Calculated properties

HfO2 (Pca21), Ti on Hf's site next to interstitial O by PBE0 (remark: Ti_Hf–O_i(-6) may not be converged) => (4-/6-) defect level above the top of the valence band 6.27 eV
Bi2MgO4 (bismuth magnesium oxide) (C2/m, no. 12), interstitial oxygen (O_i) by r2SCAN with HSE06 band edges => (0/1-) defect level above the top of the valence band 1.28 eV, (0/1-) defect level below the bottom of the conduction band 1.95 eV, (1-/2-) defect level above the top of the valence band 1.41 eV, (1-/2-) defect level below the bottom of the conduction band 1.82 eV
Li2HfF6 (lithium hafnium fluoride) (P-31m, no. 162), aluminum incorporated on the hafnium sublattice (Al_Hf) by DD-RSH-CAM (remark: further charges may be stable) => (1+/0) defect level above the top of the valence band 1.19 eV, (1+/0) defect level below the bottom of the conduction band 12.93 eV, (0/1-) defect level above the top of the valence band 4.70 eV, (0/1-) defect level below the bottom of the conduction band 9.42 eV
Cu2MgSiTe3S (Cm, no. 8), fluorine incorporated on the tellurium sublattice (F_Te), Wyckoff position 4b at (0.13, 0.24, 0.74) by HSE06 => (1+/1-) defect level above the top of the valence band 0.98 eV, (1+/1-) defect level below the bottom of the conduction band 0.74 eV
ordered Sr0.5Ca0.5TiO3 (Pmc21, no. 26), titanium vacancy (V_Ti) by r2SCAN with HSE06 band edges => (2+/1+) defect level above the top of the valence band 1.26 eV, (2+/1+) defect level below the bottom of the conduction band 2.62 eV, (1+/0) defect level above the top of the valence band 1.26 eV, (1+/0) defect level below the bottom of the conduction band 2.62 eV, (0/4-) defect level above the top of the valence band 1.43 eV, (0/4-) defect level below the bottom of the conduction band 2.44 eV
La2Cu2O2TeS (P4mm), F on Te's site by r2SCAN with HSE06 band edges => (1+/1-) defect level above the top of the valence band 0.74 eV, (1+/1-) defect level below the bottom of the conduction band 1.56 eV
CuAlTeS (Cc, no. 9), nitrogen incorporated on the sulfur sublattice (N_S) by r2SCAN with HSE06 band edges (remark: further charges may be stable) => (0/1-) defect level above the top of the valence band 0.35 eV, (0/1-) defect level below the bottom of the conduction band 2.14 eV
Zn2GaO2N (Cmc21, no. 36), fluorine incorporated on the oxygen sublattice (F_O) by r2SCAN with HSE06 band edges => (1+/0) defect level above the top of the valence band 2.61 eV, (1+/0) defect level below the bottom of the conduction band 0.03 eV